First-principles data

Compound & Space group & Functional & Formation energy [eV/atom] & lab value \\
\hline
AgCs2GeCl5 & Cm, #8 & DFT (r2SCAN) & -1.49 & - \\
SnUTe & P4/nmm, #129 & DFT (PBEsol) & -0.37 & - \\
RbAsH2 & C2, #5 & r²SCAN+rVV10 & -0.30 & - \\
lithium azide (LiN3) & C2/m & hybrid DFT (HSE06) & -0.04 & formation enthalpy 10.8 kJ/mol (298 K) \\
NaSb & Cmcm & r²SCAN+rVV10 & -0.39 & NaSb (monoclinic, P21/c): formation enthalpy -15.8 kcal/mol (298 K) \\
tetragonal RuNb & - & DFT (r2SCAN) & -0.21 & - \\
PdAsH & P42/mmc, #131 & DFT (r2SCAN) & -0.09 & - \\
InCa2S2Cl3 & C2/m, #12 & DFT (r2SCAN) & -2.04 & - \\
B3C2N2F3 & Amm2, #38 & r²SCAN+rVV10 & -1.57 & - \\
Rh3Ca3NaH12 & R-3m, #166 & DFT (r2SCAN) & -0.61 & - \\
double perovskite GaNaK2F6 & - & DFT (PBEsol) & -2.83 & - \\
La3CaON3 & I-43m, #217 & r²SCAN+rVV10 & -1.97 & - \\
Li2NaGe & Fm-3m, #225 & DFT (r2SCAN) & -0.23 & - \\
ZrFeS & F-43m, #216 & DFT (r2SCAN) & -0.51 & - \\
AlCdBr4 & P-3, #147 & DFT (LDA) & -0.91 & - \\
AlBeB & F-43m, #216 & DFT (PBEsol) & -0.05 & - \\
Li3Na5O4 & P-42m, #111 & vdW-DF3-opt2 & -1.52 & - \\
Cs2SiI4 & Fmm2, #42 & r²SCAN+rVV10 & -1.07 & - \\
BaZnO2 & P3121 & hybrid DFT (HSE06) & -2.11 & - \\
TcSn2 & I4/mcm & DFT (PBE) & -0.01 & - \\
Ni3Cu & Pm-3m & DFT (r2SCAN) & 0.05 & - \\
PaRe2 & Fd-3m & DFT (r2SCAN) & -0.15 & - \\
Ca2Pd2Al & Immm & DFT (r2SCAN) & -0.78 & - \\
SnPbS2 & R-3m, #166 & r²SCAN+rVV10 & -0.55 & - \\